Q: What does DFT (r2SCAN) give for a Ga atom (bonded to 5 O; 2.89 Å from the defect) at an O vacancy with one H 2.9 Å away (charge -1; as H on metal; the missing O was bonded to 3 Ga; the metals nearest to the vacant site are Ga at 1.6 Å, Ga at 1.6 Å, Ga at 2.1 Å, Ga at 3.4 Å and Ga at 3.4 Å) in amorphous Ga-Zn mixed oxide with a molar Ga-to-Zn ratio of 5:1 (remark: not checked against measurements; a learned potential made the glass; metals trap two of the electrons; without the cell's charged background, about 0.2 eV higher per unit of positive charge; with the core hole its sign may differ)?
A: The initial-state Ga 1s core-level binding energy shift relative to the Ga average in the defect-free film is 0.07 eV and the Ga 1s binding energy shift in the initial-state approximation, relative to the same atom without the defect is 0.04 eV.

Task: estimate the DFT (r2SCAN) result for a Ga atom (bonded to 4 O; 1.89 Å from the defect) at an O vacancy (charge +2; the missing O was bonded to 3 Ga; nearest metals Ga at 1.9 Å, Ga at 1.9 Å, Ga at 2.1 Å, Ga at 3.2 Å and Zn at 3.5 Å) in amorphous Ga-Zn oxide (Ga:Zn = 2:1) (remark: not checked against measurements; a learned potential made the glass; includes a lasting rearrangement of the glass; without the cell's charged background, about 0.2 eV higher per unit of positive charge; with the core hole its sign may differ).
Answer: initial-state Ga 1s core-level binding energy shift relative to the Ga average in the defect-free film 0.40 eV and Ga 1s binding energy shift in the initial-state approximation, relative to the same atom without the defect 0.13 eV

Q: What does DFT (r2SCAN) give for a Ga atom (bonded to 4 O; 3.65 Å from the defect) at an O vacancy (charge +2; the missing O was bonded to 2 Ga; nearest metals Ga at 2.7 Å, Ga at 2.7 Å, Ga at 2.9 Å, Ga at 2.9 Å and Ga at 3.4 Å) in amorphous In-Ga mixed oxide with a molar In-to-Ga ratio of 1:5 (remark: not checked against measurements; a learned potential made the glass; includes a lasting rearrangement of the glass; without the cell's charged background, about 0.2 eV higher per unit of positive charge; with the core hole its sign may differ)?
A: The initial-state Ga 1s core-level binding energy shift relative to the Ga average in the defect-free film is -0.27 eV and the Ga 1s binding energy shift in the initial-state approximation, relative to the same atom without the defect is -0.36 eV.